Simulation summary

gas-phase dissociative ionization e⁻ + Y(tBu)Cl2 → YCl2⁺ + tBu + 2 e⁻
functional: PBE0-D3(BJ)//ωB97X-D3(BJ)
remark: not checked against measurements
thermodynamic threshold energy at 0 K: 8.97 eV

[HfCl₂(OH)₄]²⁻ dianion in the aqueous phase, octahedral, S = 0
functional: B3LYP-D4/C-PCM with no outer waters
highest harmonic frequency: 3843 1/cm

gaseous Mo(acac), name: (acetylacetonato)molybdenum
functional: B2GP-PLYP-D3(BJ)//ωB97X-D3(BJ)
remark: not checked against measurements; a ground state's spin is unsure
vertical ionisation energy (VIE): 5.68 eV
adiabatic ionization potential: 5.24 eV
vertical EA: 0.35 eV
AEA: 0.73 eV
negative-ion vertical detachment energy: 0.97 eV

amorphous indium gallium zinc oxide with an atomic ratio of In:Ga:Zn = 3:1:1, O atom (neighbours In at 2.10 Å (which has 4 O), In at 2.24 Å (6 O), In at 2.42 Å (6 O), In at 2.50 Å (6 O); 3.35 Å from the defect) at an O vacancy (charge +1; the missing O was bonded to 4 In; nearest metals In at 2.1 Å, In at 2.2 Å, In at 2.6 Å, In at 2.6 Å and In at 3.7 Å)
functional: HSE06 on r²SCAN geometries
remark: a learned potential made the glass; it may ionize in a larger cell; this form is never the stable one in HSE06
s-orbital spin population in the atom's PAW sphere: 0.005 electrons
α minus β p-electron population in the atom's PAW sphere: 0.050 electrons

gas-phase dissociative electron attachment e⁻ + HfMeCl3 → HfCl3⁻ + CH3
functional: r²SCAN-D4//ωB97X-D3(BJ)
remark: not checked against measurements
thermodynamic threshold energy at 0 K: 2.09 eV

3-hexyne adsorbed on hydroxylated monoclinic ZrO2(-111), with 4.5 bridging OH per nm², molecular adsorption, coverage 0.75 nm⁻²
functional: r²SCAN+rVV10
remark: not checked against measurements
adsorption energy, negative when adsorption is favourable: -0.81 eV

anatase TiO2 with 3 Sc for Ti and 1 interstitial Sc in 16 formula units, lowest arrangement found, stress-free, space group P1, the ideal anatase cell's axes a ≤ b
functional: LDA
remark: not checked against measurements
a: 3.801 Å
lattice constant b: 3.869 Å
lattice parameter c: 9.475 Å
cell volume per formula unit: 34.83 Å³
maximum absolute deviation of the lattice angles α, β, γ from 90°: 0.1 degrees

Ag at the Cu(111)/Ta-terminated rock-salt TaN(111) coincidence interface, one solute atom per 0.72 nm², with TaN strained -2.3% and -2.3% to fit a 13:9 surface-cell match at 13.9° rotation
functional: RPBE
remark: not checked against measurements; an idealized interface, with no sites tried inside the TaN; the partner has distorted
min E_seg vs. substitutional solute in bulk Cu (E_seg < 0: segregation favored): -0.22 eV

wurtzite ZnO in P63mc, vacancy of Zn, in its lowest form at each charge
functional: HSEsol
remark: not checked against measurements
(-/2-) charge transition level above the VBM: 1.03 eV
∂(ε(-1/-2) − E_VBM)/∂P: -2 meV/GPa
pressure derivative of the (-1/-2) level depth below the conduction-band minimum: 17 meV/GPa

SiO₂(101) (α-cristobalite, single SiOH: 4.9 nm⁻²), O atom (in C3H8AlO2; bonded to C and Al; accepting an H bond from O) of the adsorbed product of the step O-AlMe(OiPr)* + H2O → O-Al(OH)(OiPr)* + CH4 (earlier: AlMe2(OiPr) monomer binds at O-H and loses Me as CH4), θ = 0.61 nm⁻²
functional: HSE06 ΔSCF on r²SCAN+rVV10 geometries
remark: not checked against measurements; the product may have lower forms
ΔBE(O 1s) vs. O bonded to C and Al in AlMe2(OiPr)(g): 0.07 eV

amorphous In-Zn oxide (In:Zn = 1:1), O atom (bonded to 3 In and 1 Zn; 2.46 Å from the defect) at an O vacancy holding two H (charge 0; as two H on metals; the missing O was bonded to 3 In and 1 Zn; nearest metals Zn at 1.9 Å, In at 2.1 Å, In at 2.2 Å, In at 2.7 Å and Zn at 3.2 Å)
functional: r²SCAN
remark: not checked against measurements; a learned potential made the glass; with the core hole its sign may differ
initial-state chemical shift of the O 1s binding energy from its mean in the defect-free film: 0.41 eV
O 1s binding energy shift in the initial-state approximation, relative to the same atom without the defect: -0.08 eV

adsorbate-free Ir (111) facet, I atom (bonded to 3 Ir of the surface; one of 2 alike) of reacted TiI4 (split into I2Ti (on Ir) and 2 × I (on Ir)), θ = 0.98 nm⁻²
functional: r²SCAN ΔSCF on r²SCAN+rVV10 geometries
remark: its lab check passed, but had no case like this; other products may be lower
I 3d5/2 binding energy (referenced to the Fermi level, calibrated to one measured line): 619.76 eV

amorphous InGaZnO₄ cooled from the melt at 270 K/ps, hydroxyl's H at interstitial H (charge -1; with two electrons trapped on metals)
functional: HSE06 on r²SCAN geometries
remark: such values missed their lab check, which had only other elements; a learned potential made the glass; some sites may ionize in a larger cell; some sites aren't minima in HSE06; most sites include a lasting rearrangement of the glass; most sites are probably less stable than at charge +1
site-averaged ²H NMR quadrupolar coupling magnitude C_Q (5 sites whose oxygen is bonded to 2 indium and 1 zinc neighbours): 0.235 MHz
site-averaged ²H NMR quadrupolar coupling magnitude C_Q (3 sites whose oxygen is bonded to 1 indium and 1 gallium neighbours): 0.286 MHz
size of the quadrupole coupling C_Q of ²H (mean over the 4 sites where its O is bonded to 1 In, 1 Ga and 1 Zn): 0.257 MHz
site-averaged ²H NMR quadrupolar coupling magnitude C_Q (4 sites whose oxygen is bonded to 1 indium and 2 zinc neighbours): 0.266 MHz

isolated system of one neutral antimony atom and one neutral tellurium atom, lowest-lying state found, unrestricted orbitals
functional: scalar-relativistic r²SCAN
⟨S^2⟩ at 1.4 Å separation: 0.76
⟨S^2⟩ at 1.5 Å separation: 0.76
⟨S^2⟩ at 1.6 Å separation: 0.76
⟨S^2⟩ at 1.8 Å separation: 0.76
⟨S^2⟩ at 2 Å separation: 0.76
⟨S^2⟩ at 2.2 Å separation: 0.76

an O vacancy near the interface of HfO2 on Si(001), 0.3 Å into the amorphous HfO2 from interface 1, the upper (001) face of Si against HfO2, at a site bonded to 1 Hf + 2 Si
functional: HSE06
remark: one site in one model; one charge is only metastable; the defect moves or rebonds away from this site; a nearby site is lower; a lower structure may be missing; this method missed its lab check; includes rebonding
mass-weighted displacement ΔQ between charge states +2 and 0: 19.6 amu^½ Å

dissociation of adsorbed CH₂C(C)CH into adsorbed CH₂CC and adsorbed CH on the Ru/Si-terminated (110) surface of CsCl-type RuSi
functional: harmonic transition-state theory on RPBE//rev-vdW-DF2
log10 of the forward rate constant in s⁻¹ at 200 °C: 6.5
log10 of the forward rate constant in s⁻¹ at 300 °C: 7.8
log10 of the forward rate constant in s⁻¹ at 400 °C: 8.8
lg(k_rev/s⁻¹) at 300 °C, site-normalised, unit coverages: 6.4